surface dissociation step CH3CHC* + * → CH2CHC* + H* on Si/Ti-terminated Ti5Si3(0001) by harmonic transition-state theory on RPBE//rev-vdW-DF2 (remark: the program warned about an electronic state; the barrier may be too low, as DFT didn't follow the whole path) → log10 of the forward rate coefficient in s⁻¹ at 200 °C 7.2, log10 of the forward rate coefficient in s⁻¹ at 300 °C 8.2, log10 of the forward rate coefficient in s⁻¹ at 400 °C 9.0, log10 of the backward rate constant in site⁻¹ s⁻¹ at 300 °C and unit coverages 0.0
4H-SiC, Mg–N complex (Mg(Si)–N(C)), 4H polytype, charge -1, on the Si site with 4 C at 1.88 to 1.89 Å and the C site with 4 Si at 1.88 to 1.90 Å, atom: Si with 1 N at 1.82 Å and 3 C at 1.87 to 1.88 Å, 1.8 Å from the defect by PBEsol ΔSCF on r²SCAN geometries (remark: such values missed their lab check; the frozen core may make Si's shifts 10 to 20% too large) → silicon 2p core-electron binding energy minus its value at the same site in the defect-free lattice 0.22 eV, Si 2p XPS chemical shift vs. the mean of all silicon sites in the defect-free crystal 0.20 eV
amorphous SiO2 with a surface OH concentration of 4.1 per nm², reaction O-H* + O-VCl3* → (O)2VCl2* + HCl (later ligand exchange; following O-H* + VCl4 → O-VCl3* + HCl; the grafted V is bonded to one O and one OH of the surface), 1.45 nm² surface cell by transition-state theory on HSE06-D3(BJ)//r²SCAN+rVV10 with a CCSD(T) cluster correction (remark: r2SCAN+rVV10 missed its lab check on barriers; one patch of a glass that a learned potential made) → log10 k (k in s⁻¹) at 100 °C 1.7, log10 k (k in s⁻¹) at 200 °C 4.0, log10 k (k in s⁻¹) at 300 °C 5.5, log10 k (k in s⁻¹) at 400 °C 6.6
β-Ga2O3 (space group C2/m, #12), Ca–F complex (Ca(Ga)–F(O)), charge +1, spin 1/2, on the O site with 3 Ga at a mean 1.91 Å and the Ga site with 6 O at a mean 2.00 Å, about C1 symmetry, nucleus: Ga with 4 O at 1.80 to 1.90 Å, 1.9 Å from the atom with the most spin by DD-PBE0 on HSE06 geometries → ⁶⁹Ga nuclear quadrupole coupling eQV_zz/h 35.9 MHz, local spin population from Voronoi analysis -0.005 electrons